At the DFT-r2SCAN level, a (102) slab of Fe2CoPt4Cu (P4mm) shows a surface formation energy of 2.0 J m⁻². At the DFT-r2SCAN level, a (10-11) slab of Ga(IO3)3 (P63) (remark: may be polar) shows a surface formation energy of 0.7 J m⁻². According to r2SCAN+D4, the (0001) surface of ScBr (R-3m) has a surface formation energy of 0.1 J m⁻². At the r2SCAN+rVV10 level, the (01-18) surface of CdSn2As2 (R-3m) shows a surface formation energy of 0.6 J m⁻². At the DFT-r2SCAN level, a (11-20) slab of Zr6RuBi2 (P-62m) shows a surface formation energy of 1.3 J m⁻². According to DFT-r2SCAN, a (101) slab of MnCu (P4/mmm) has a surface formation energy of 1.6 J m⁻². At the DFT-r2SCAN level, a (010) slab of Sc3TaN4 (Cmmm) shows a surface formation energy of 1.5 J m⁻². According to DFT-r2SCAN, the (100) surface of Ca3Ga4O9 (Cmm2) has a surface formation energy of 1.4 J m⁻². At the r2SCAN+rVV10 level, a (021) slab of ZnSnAsP (Cc) (remark: may be polar) shows a surface formation energy of 1.0 J m⁻². At the r2SCAN+rVV10 level, the (201) surface of As4S4 (C2/c) shows a surface formation energy of 0.2 J m⁻². At the DFT-r2SCAN level, a (010) slab of Bi2MgMnO6 (P21/c) shows a surface formation energy of 1.0 J m⁻². According to DFT-r2SCAN, a (11-21) slab of ZrNiGa (P-62m) (NM calculation) has a surface formation energy of 1.9 J m⁻². At the r2SCAN+rVV10 level, a (010) slab of MgCd2Te3 (Imm2) shows a surface formation energy of 0.4 J m⁻². At the DFT-r2SCAN level, a (100) slab of Ca4Hf4O11 (Pm) shows a surface formation energy of 1.4 J m⁻². According to DFT-r2SCAN, a (101) slab of YAlSe3 (Pm) has a surface formation energy of 0.4 J m⁻². At the DFT-r2SCAN level, a (110) slab of Na3Pd2O4 (Cmcm) shows a surface formation energy of 0.5 J m⁻². According to r2SCAN+rVV10, a (114) slab of AgInSnSe4 (I-4) has a surface formation energy of 0.6 J m⁻². At the DFT-r2SCAN level, a (101) slab of La2CoSb4 (P-4m2) shows a surface formation energy of 0.8 J m⁻². At the DFT-r2SCAN level, a (203) slab of Ti2ZnAl (P4/mmm) shows a surface formation energy of 1.9 J m⁻². At the DFT-PBEsol level, a (0001) slab of CrSi2-type TaGe2 shows a surface formation energy of 2.0 J m⁻². According to DFT-r2SCAN, a (111) slab of Ba3HfTa4O15 (Pc) has a surface formation energy of 1.2 J m⁻². According to DFT-PBEsol, a (10-11) slab of HfRuGa (P-62m) has a surface formation energy of 2.3 J m⁻². At the r2SCAN+rVV10 level, the (111) surface of Ba2ZnMoO6 (Fm-3m) shows a surface formation energy of 1.2 J m⁻². According to DFT-r2SCAN, a (11-20) slab of NbMo4 (R-3m) has a surface formation energy of 2.9 J m⁻². At the DFT-r2SCAN level, a (21-30) slab of Hf2RuAl3 (P63/mmc) shows a surface formation energy of 2.0 J m⁻². At the DFT-r2SCAN level, a (0001) slab of Nb2InC MAX phase (P63/mmc) shows a surface formation energy of 1.9 J m⁻². At the r2SCAN+rVV10 level, a (10-1) slab of AlICl2 (C2/m) shows a surface formation energy of 0.1 J m⁻². At the r2SCAN+U level, a (111) slab of Ba2NiUO6 (Fm-3m) shows a surface formation energy of 1.0 J m⁻². At the DFT-r2SCAN level, a (01-18) slab of Sc4N3 (R-3m) shows a surface formation energy of 1.4 J m⁻². At the DFT-r2SCAN level, a (011) slab of TaPt3 (Pmmn) shows a surface formation energy of 2.4 J m⁻². According to DFT-r2SCAN, a (0001) slab of Mg2Al3B10 (P6/mmm) has a surface formation energy of 1.9 J m⁻². According to DFT-r2SCAN, a (10-11) slab of WRe3 (P-6m2) has a surface formation energy of 3.2 J m⁻².